Calculated properties

When an O vacancy near the interface of amorphous ZrO2 on amorphous SiO2 (5.6 Å into the amorphous ZrO2 from interface 1, total charge +1, reaction: H in the O vacancy → the vacancy + H on a nearby anion) is calculated with HSE06 hybrid DFT (remark: one path at one site in one model; not checked against measurements), the forward activation energy is 2.66 eV.
We ran r2SCAN meta-GGA on Ir<sub>Si</sub> in zinc-blende SiGe (ordered alloy, ground-state structure in each charge state) (remark: not checked against measurements) and found that its (+1/0) donor level above the valence band is 0.41 eV, its ∂(ε(+1/0) − E<sub>VBM</sub>)/∂P is -1 meV/GPa and its pressure dependence of the (+1/0) level depth below E<sub>C</sub>, d(E<sub>C</sub> − E<sub>T</sub>)/dP is -17 meV/GPa.
We ran rev-vdW-DF2 on Pd_6/GaN(10-10) (clean surface) (putative global minimum, unreacted with the surface) (remark: the same calculation in r2SCAN+rVV10 missed its lab check; a larger cell may hold a lower, longer shape) and found that its cluster binding energy per atom vs. separated adatoms on the surface (positive = bound) is 0.53 eV, its detachment energy of one atom to an isolated adatom is 0.79 eV, its ΔE per atom relative to bulk metal is 0.79 eV, its cluster binding energy per atom with respect to atoms in vacuum (> 0 if bound) is 3.24 eV, its fragmentation energy into adsorbed clusters of 4 and 2 atoms is 1.43 eV and its fragmentation energy into adsorbed clusters of 3 and 3 atoms is 1.72 eV.
When B<sub>2</sub>H<sub>6</sub> on rutile-phase SnO<sub>2</sub>(110) bearing 4.7 singly coordinated OH and 4.7 bridging OH per nm² (molecularly adsorbed at 0.78 per nm²) is calculated with r²SCAN+rVV10, the net Bader charge of the adsorbate is 0.00 e and the VL shift upon adsorption is 0.01 eV.
We ran r²SCAN+rVV10 on the etch step (*Ge)2SiF2 + F(g) → (*Ge)SiF3 + *Ge• (F• breaking the Si-Ge back bond, from the Si side; once the site has reacted with 1 F2; Ge in place of three of the site's Si neighbours) on Si(100)-(2×1) passivated with one F per dimer atom (two per dimer) (in-plane supercell area: 1.18 nm2) (remark: this method missed its lab check on barriers; a barrierless path may exist; its electronic state is in doubt; semilocal DFT tends to lower or remove radicals' barriers; the path was followed in a higher electronic state; the saddle covers only a later part of the step) and found that its activation energy from the initial state is 0.03 eV and its ΔE<sub>TS</sub> (relative to the separated reactants) is -3.55 eV.
We ran rev-vdW-DF2//r²SCAN+rVV10 on HBr on α-cristobalite SiO<sub>2</sub>(101) with 4.9 single silanols per nm² (molecularly adsorbed at 0.61 per nm²) (remark: the same calculation in r2SCAN+rVV10 missed its lab check) and found that its binding energy to the surface (negative if bound) is -0.36 eV.
We ran a collision-limit estimate on ωB97M-V//PBE0-D3(BJ) on the gas-phase reaction SeH(OtBu) → SeH + OtBu (remark: not checked against measurements) and found that its upper-bound log10 k(p→∞) at 200 °C, with k in s⁻¹ is -5.7, its upper-bound log10 k(p→∞) at 300 °C, with k in s⁻¹ is -1.7 and its upper-bound log10 k(p→∞) at 400 °C, with k in s⁻¹ is 1.2.
We ran r2SCAN meta-GGA on an In atom (bonded to 5 O; 3.52 Å from the defect) at an O vacancy (charge +2; the missing O was bonded to 1 In and 3 Ga; nearest metals In at 2.0 Å, Ga at 2.3 Å, Ga at 2.5 Å, Ga at 2.6 Å and Ga at 2.9 Å) in indium gallium oxide (amorphous, 1 In per 1 Ga) (remark: such values missed their lab check, which had only other elements; a learned potential made the glass) and found that its quadrupole coupling constant C_Q of ¹¹⁵In is -262 MHz and its quadrupole asymmetry parameter η is 0.03.
We ran DFT (PBEsol) on wz-AlN with a cation-site Er concentration of 16.7% (σ = 0, single SQS configuration, Al<sub>40</sub>Er<sub>8</sub>N<sub>48</sub>) (remark: the same calculation in r2SCAN+rVV10 missed its lab check) and found that its optical dielectric constant normal to the c-axis is 5.11 and its electronic dielectric constant along [0001] is 5.30.
When the reaction Ti(N(CH3)2)3(NH3)(Cp)* → Ti(N(CH3)2)2(NH3)(Cp)* + N(CH3)2* on N/Ti-terminated TiN(100) is calculated with harmonic transition-state theory on rev-vdW-DF2 (remark: this method missed its lab check on barriers; only an estimate, as no saddle converged), the log10 k<sub>fwd</sub> (s⁻¹) at 200 °C is -0.5, the log10 k<sub>fwd</sub> (s⁻¹) at 300 °C is 2.0, the log10 k<sub>fwd</sub> (s⁻¹) at 400 °C is 3.7 and the log10 of the backward rate constant in site⁻¹ s⁻¹ at 300 °C and unit coverages is -4.5.
When the hydrolytic cleavage of Ge–H by liquid water in the Ge(SiH<sub>3</sub>)<sub>3</sub>–H cluster representing SiGe (microsolvated by 3 additional waters, in pure water, direct adduct-free channel) is calculated with ωB97M-V/C-PCM//B3LYP-D4 (remark: this method missed its lab check; ωB97M-V's barriers for Ge and SiGe are far above those from measured etch rates), the ΔG‡ at 25 °C (maximum rise in G from the reactants or any prior minimum) is 219.5 kJ/mol and the base-10 logarithm of the per-bond Eyring rate (s⁻¹) in neat water at 25 °C is -25.7.
When a vacuum-separated ZrO<sub>2</sub> (011) slab containing 8 cation planes and constructed from the antipolar orthorhombic structure (space group Pbca) (indexed in a 10.1 × 5.3 × 5.1 Å basis, double-sided H<sub>2</sub>O adsorption, 3 per side per 74 Å² cell) is calculated with one-shot HSE06 on r²SCAN+rVV10 orbitals and geometries (remark: not checked against measurements; sensitive to the arrangement of H), the change in ionization potential relative to the bare film (from the bulk VBM, averaged over both surfaces) is -0.14 eV.
We ran r²SCAN ΔSCF on r²SCAN+rVV10 geometries on a C atom (in C5CrO5; bonded to O and Cr, and to Ni of the surface) of reacted Cr(CO)6 (split into C5CrO5 (on Ni and Si) and CO (on Ni)) on bare NiSi(010), in the setting Pnma, whose b is the shortest axis (coverage 0.89 per nm²) (remark: not checked against measurements; the thin slab distorts; the surface is metastable, as it has a lower form; other products may be lower) and found that its C 1s BE shift (adsorbate-free surface WF added, ref. C bound to O and Cr in Cr(CO)<sub>6</sub> gas) is -2.99 eV, its initial-state part of the C 1s shift (relative to C bonded to O and Cr in gaseous Cr(CO)6, after adding the adsorbate-free surface's work function) is -0.16 eV and its final-state (screening) part of the C 1s shift (relative to C bonded to O and Cr in gaseous Cr(CO)6, after adding the adsorbate-free surface's work function) is -2.83 eV.
When 0.463 at.% B-substituted Si (Fd-3m, impurity density 2.3×10²⁰ cm⁻³) (periodic neutral impurities, r2SCAN lattice of the undoped host, spin-orbit coupling neglected) is calculated with r2SCAN meta-GGA (remark: not checked against measurements), the ΔE<sub>V</sub> on doping (host-core aligned) is 0.030 eV, the unfolded weight at the valence band edge E<sub>v</sub> is 99 %, the proportion of the VBM wavefunction residing on B is 0.9 %, the change in CBM energy due to doping, with the host atom cores as reference is 0.021 eV, the spectral weight retained by the conduction band edge is 100 % and the B-projected weight of the conduction-band edge is 0.1 %.
When an N vacancy near the interface of a SiO<sub>2</sub> layer on the polar faces of GaN (5.9-Å depth in GaN relative to interface 2, (000-1) (N-polar) GaN face adjoining SiO<sub>2</sub>, bonded to 4 Ga atoms) is calculated with TASK (remark: one site in one model; shallow levels aren't counted), the stable charge state at the VBM of GaN is 3 e and the charge state with the lowest formation energy for E<sub>F</sub> at the CBM of GaN is -1 e.
We ran DD-r²SCAN on the (N<sub>i</sub>–H<sub>i</sub>) defect complex in monoclinic HfO<sub>2</sub> (μ<sub>tot</sub>(q = -1) = 1 μB, μ<sub>tot</sub>(q = -2) = 0 μB, q = -2 in a metastable atomic configuration) (remark: one charge is never the lowest (negative U); the same atoms are lower as another defect; such barriers missed their lab check, and real ones can be far lower) and found that its classical electron capture barrier at charge -1 from the configuration coordinate diagram is 0.31 eV and its Marcus-theory energy barrier to electron capture, initial charge -1 is 0.35 eV.
We ran r²SCAN-D4//ωB97X-D3(BJ) on the gas-phase dissociative electron attachment e⁻ + CrO2H(OiPr) → Cr(O)H(OiPr) + O⁻ (remark: not checked against measurements; the double hybrid and the other functionals disagree) and found that its 0 K thermochemical threshold energy is 3.90 eV.
When the Al–Zr pair (neutral atoms, isolated) (lowest state found, a positive value means Zr is the positive end of the dipole) is calculated with scalar-relativistic r²SCAN, the electric dipole moment μ(r = 1.1 Å) is 2.94 D, the electric dipole moment μ(r = 1.2 Å) is 3.10 D, the electric dipole moment μ(r = 1.3 Å) is 3.42 D, the electric dipole moment μ(r = 1.4 Å) is 3.73 D, the electric dipole moment μ(r = 1.5 Å) is 3.98 D and the electric dipole moment μ(r = 1.6 Å) is 2.54 D.
When the gas-phase dissociative electron attachment e⁻ + Ru(allyl)Br(CO)3 → RuBr(CO)3 + allyl⁻ is calculated with r²SCAN-D4//ωB97X-D3(BJ) (remark: not checked against measurements), the 0 K thermochemical threshold energy is 2.10 eV.
When a substitutional fluorine impurity (F_O) in low-density (5.24 g cm⁻³) amorphous InGaZnO<sub>4</sub> (on a host O site, original nearest neighbours Ga (1.80 Å), Ga (1.87 Å) and Zn (1.95 Å)) is calculated with r2SCAN meta-GGA (remark: a learned potential made the glass; not checked against measurements; one site in one model), the O vacancy filling energy relative to ½F<sub>2</sub> (q = 0 empty, q = +1 filled, E<sub>F</sub> at the CBM, negative if exothermic) is -4.39 eV and the O vacancy filling energy relative to ½F<sub>2</sub> (q = +2 empty, q = +1 filled, E<sub>F</sub> at the CBM, negative if exothermic) is -4.07 eV.
When polar orthorhombic (Pca21) Hf0.5Zr0.5O2 with Al on 3.12% of the cation sites and Ta on 3.12% of the cation sites (stress-free, one quasi-random Hf15Zr15AlTaO64 cell, uniform polarization reversal with the polar and spacer layers swapping roles) is calculated with r²SCAN+rVV10 (remark: not checked against measurements), the ΔE(reversed − initial), same dopant site occupancy is -1.6 meV per formula unit and the spontaneous polarisation along c, taken as half the switched charge is 51.2 μC cm⁻².
When substitutional Ta at a lattice site 4.6 Å below the stepped Ir(211) surface is calculated with BEEF-vdW on rescaled rev-vdW-DF2 geometries (remark: the same calculation in rev-vdW-DF2 missed its lab check on pure metals), the E<sub>f</sub>(Ta_Ir) with respect to solid Ta and Ir is -1.98 eV.
We ran optB88-vdW//rev-vdW-DF2 on the reaction CHCHC* → CCHC* + H* on Rh(111) precovered with 7.9 O per nm² (1.01 nm² cell) (remark: not checked against measurements; the layer rearranges into a higher form than its reference, and a lower one may exist; the search may have missed a lower arrangement of the layer) and found that its reaction energy with each species adsorbed separately is 0.75 eV.
We ran RPBE + harmonic transition-state theory on rescaled r²SCAN geometries and vibrations on chlorine hopping between interstitial positions in Pd [Fm-3m] (P_Cl<sub>2</sub> = 1 bar, hypothetical dilute solution with compound formation suppressed) (remark: not checked against measurements; run without spin, though r2SCAN would give the crystal moments) and found that its log₁₀[Φ/(atoms m⁻¹ s⁻¹)] at 100 °C is -32.5, its log₁₀[Φ/(atoms m⁻¹ s⁻¹)] at 400 °C is -10.1 and its log₁₀[Φ/(atoms m⁻¹ s⁻¹)] at 800 °C is 0.3.